Q: What does r2SCAN ΔSCF on r2SCAN+rVV10 geometries give for a C atom (in CHCuO2; bonded to H, 2 O and Cu) of the adsorbed product of the step O-Cu(hfac)* + HCOOH → O-Cu(O2CH)* + Hhfac (earlier: Cu(hfac)2 binds at O-H and loses hfac as Hhfac) on silanol-terminated SiO2 (α-cristobalite, (101) face) with 4.9 single ≡Si–OH sites per nm² (θ = 0.61 nm⁻²) (remark: its lab check passed, but had no case like this; the product may have lower forms; less sure, as electrons probably drifted into a level that the hole pulls down)?
A: The C 1s binding energy (referenced to the vacuum level of the adsorbate-free surface, calibrated to one measured line) is 294.51 eV.